scalar-relativistic LDA gives an isolated neutral Mo–Te atom pair (lowest-energy electronic solution found, head-on encounter, energy as ECM) (remark: not checked against measurements) a distance of closest approach at 1 eV of 1.922 Å, a distance of closest approach at 3 eV of 1.856 Å, a distance of closest approach at 10 eV of 1.709 Å, a distance of closest approach at 30 eV of 1.510 Å, a distance of closest approach at 100 eV of 1.224 Å and a distance of closest approach at 300 eV of 0.959 Å.
rev-vdW-DF2 predicts that Ru(CH2CHCHCH2)(PhEt) adsorbed on Ru(0001) (PhEt: ethylbenzene) (remark: this method missed its lab check on binding energies) has a G_ads (harmonic), 10 Pa, 200 °C of -2.05 eV, a G_ads (harmonic), 10 Pa, 300 °C of -1.75 eV and a G_ads (harmonic), 10 Pa, 400 °C of -1.45 eV.
detailed balance with unit sticking on optB88-vdW//rev-vdW-DF2 gives SiHCl3 on the Si/Ti-terminated C54 TiSi2(131) surface (a < b < c setting) (remark: the same calculation in rev-vdW-DF2 missed its lab check on binding energies) a log₁₀ of the desorption rate coefficient in s⁻¹ at 200 °C of 5.9, a log₁₀ of the desorption rate coefficient in s⁻¹ at 300 °C of 7.7 and a log₁₀ of the desorption rate coefficient in s⁻¹ at 400 °C of 8.9.
unimolecular rate theory on CCSD(T)//PBE0-D3(BJ) predicts that gaseous WOF2 (N2 bath gas at 100 Pa, reactant at 10 Pa) (remark: the same calculation in ωB97M-V missed its lab check on main-group rates; the fastest channel needs a change of spin, so may be far slower) has a log10(k_max / s⁻¹) for total one-step unimolecular decomposition at 100 °C, with k_max an upper bound of -67.1, a log10(k_max / s⁻¹) for total one-step unimolecular decomposition at 200 °C, with k_max an upper bound of -50.1, a log10(k_max / s⁻¹) for total one-step unimolecular decomposition at 300 °C, with k_max an upper bound of -39.1 and a log10(k_max / s⁻¹) for total one-step unimolecular decomposition at 400 °C, with k_max an upper bound of -31.5.
scalar-relativistic r2SCAN gives an isolated neutral Si–Nb atom pair (lowest electronic state found, interaction energy divided by the bare nuclear Coulomb repulsion) (remark: not checked against measurements) a screening function φ(1.1 Å) of 0.00912, a screening function φ(1.2 Å) of 0.00626, a screening function φ(1.3 Å) of 0.00425, a screening function φ(1.4 Å) of 0.00283, a screening function φ(1.5 Å) of 0.00181 and a screening function φ(1.6 Å) of 0.00101.
transition-state theory with Eckart tunneling on PW6B95-D3(BJ)//ωB97X-D3(BJ) predicts that the gas-phase ligand exchange MoCp2Cl2 + AlH3 → MoHCp2Cl + AlH2Cl (remark: not checked against measurements; overstated, as the saddle lies below the reactants) has a log10 of the bimolecular rate constant in cm³/(molecule·s) at 100 °C (high-pressure limit) of -14.0, a log10 of the bimolecular rate constant in cm³/(molecule·s) at 200 °C (high-pressure limit) of -14.1, a log10 of the bimolecular rate constant in cm³/(molecule·s) at 300 °C (high-pressure limit) of -14.1 and a log10 of the bimolecular rate constant in cm³/(molecule·s) at 400 °C (high-pressure limit) of -14.1.
r2SCAN+rVV10 gives wurtzite ZnO containing 16.7 at.% magnesium relative to total cations ((0001) film, in-plane biaxial strain +1%, a single quasi-random Zn40Mg8O48 configuration) (remark: not checked against measurements) a longitudinal sound velocity v33^D of 6.45 km/s.
r2SCAN-D4//ωB97X-D3(BJ) gives the gas-phase dissociation TaF4(NCO) → TaF4 + NCO (remark: not checked against measurements) a dissociation energy at 0 K of 4.61 eV.
LAK on r2SCAN geometries predicts that a Zn atom (bonded to 4 O; 3.77 Å from the defect) at interstitial H (charge +1; as a hydroxyl; nearest metals Zn at 2.4 Å, In at 2.7 Å, In at 2.9 Å, Zn at 2.9 Å and In at 2.9 Å) in amorphous InGaZnO4 (remark: such values missed their lab check; a learned potential made the glass; includes a lasting rearrangement of the glass) has a QCC C_Q for Zn-67 of 26.9 MHz.
optB88-vdW//r2SCAN+rVV10 gives the reaction O-H* + MoO2Cl2 → O-MoOCl2(OH)* on amorphous Ta2O5 with 4.7 OH/nm² (1.27 nm² of surface per supercell) (remark: r2SCAN+rVV10 missed its lab check on barriers; a lower path may exist; a proton moves first, over the path's highest saddle; one patch of a glass that a learned potential made; the slab has a lower form) a transition-state energy of a proton's move on adsorption (relative to the separated reactants) of -1.02 eV.
r2SCAN+rVV10//rev-vdW-DF2 gives CH2CHCH2 adsorbed on the Mo(110) surface precovered with 10.7 × 10^14 O atoms/cm² (slab area 1.12 × 10⁻¹⁴ cm² per cell) (remark: the same calculation in rev-vdW-DF2 missed its lab check on clean surfaces; the layer rearranges into a higher form than its reference, and a lower one may exist; the layer has a lower arrangement that the search missed) a ΔE_form (ref. CH4(g) and H2(g)) of 1.96 eV and a weakening of adsorption relative to the clean surface (positive if weaker) of 0.74 eV.
r2SCAN+rVV10 gives a free-standing (111) film of 3 cation layers cut from polar orthorhombic (Pca21) Hf0.5Zr0.5O2 (polar axis c, Hf and Zr in alternate planes, 1×2 cell, with 1 × (O²⁻ added on the positive face and O²⁻ taken off on the negative face) per 91 Å² cell) (remark: not checked against measurements) an average Bader charge per cation in cation layer 1 from the P+ surface of 2.63 e, an average Bader charge per cation in cation layer 2 from the P+ surface of 2.66 e and an average Bader charge per cation in cation layer 3 from the P+ surface of 2.64 e.